DFT results

| Formula | Case | Functional | Nearest-neighbour Sr–P distance, charge state +1 [Å] | Magnitude of the Sr displacement from its lattice site for defect charge +1 [Å] | Nearest-neighbour Sr–P distance, charge state -1 [Å] | Magnitude of the Sr displacement from its lattice site for defect charge -1 [Å] |
|---|---|---|---|---|---|---|
| ZB indium(III) phosphide | substitutional strontium on the indium site | DD-RSH-CAM | 2.87 | 1.13 | 2.76 | 0.24 |